DFT results

B1 Ba1 Bi1 Se4 (space group P21/m) by r2SCAN+rVV10 -> volume per atom 25.9 A^3/atom
LaScPt2Sn2 (space group P-3m1) by DFT-r2SCAN -> modulus of elasticity in shear 43.1 GPa, elastic modulus (E) 114 GPa, Poisson's ratio (μ) 0.32, crystallographic density D_x 10 g/cm^3, bulk modulus 100 GPa, elastic anisotropy (universal index) 0.91
Cr11 Ni1 S16 (space group P-1) by DFT-r2SCAN -> bulk elastic modulus 81 GPa
Ni4 Y3 Zn2 (space group Amm2) by DFT-r2SCAN -> real permittivity ε′ at 633 nm -6.5, imaginary relative permittivity (2nk) at 633 nm 19
K3Mn4F12 (space group Im-3m) by r2SCAN+U -> σ_abs/V for a small spherical nanoparticle in water at λ = 400–700 nm 0.43 μm²/μm³, σ_abs/V for a small spherical nanoparticle in water at λ = 700–1350 nm 8.0 μm²/μm³
Ca3Sn4 (space group Immm) by DFT-r2SCAN -> interband ε_2 averaged over 800–2500 nm 15
Ag2 Ca3 (space group Immm) by DFT-r2SCAN -> electric field gradient V_zz at Ag 3.73 ×10²¹ V/m², silver electric field gradient (EFG) asymmetry parameter 0.53
Bi7 In12 Mg1 (space group R-3) by r2SCAN+rVV10 -> plasma energy 3.88 eV, v_F,rms 6.49 ×10⁵ m/s, ρλ 22.8 ×10⁻¹⁶ Ω m², ω_p,min 3.20 eV, maximum plasma frequency 4.97 eV, resistivity–mean free path product along the best axis 15.0 ×10⁻¹⁶ Ω m²
Ir1 O16 Rh3 Sr8 (space group I-4) by DFT-r2SCAN -> magnetic moment on the iridium atom 0.72 μ_B
Ca7 Mg3 (space group C2/m) by DFT-r2SCAN -> bare intraband plasma frequency ħω_p 3.31 eV, lowest of the three principal unscreened plasma energies 2.97 eV, lowest bulk plasmon energy 9.12 eV, localized surface plasmon resonance quality factor −ε_1/ε_2 at 633 nm 1.8, absorptance averaged over the solar spectrum in the opaque limit 25 %, daylight transmittance of a 10 nm film 58 %
Ba1 Ga1 Ge1 Ir2 (space group P4/nmm) by DFT-r2SCAN -> number of electrons in occupied 4p states per Ga atom 2.0, Ga 4p-band center vs. E_F (occupied states) -3.83 eV, number of electrons in occupied 4s states per Ge atom 1.5, Ge 4s-band center vs. E_F (occupied states) -9.26 eV, number of electrons in occupied 4p states per Ge atom 3.0, Ge 4p-band center vs. E_F (occupied states) -3.84 eV
Y3Mg3Ir2Pt (space group P-62m) by DFT-r2SCAN -> ρλ product along the least favorable axis 29.8 ×10⁻¹⁶ Ω m²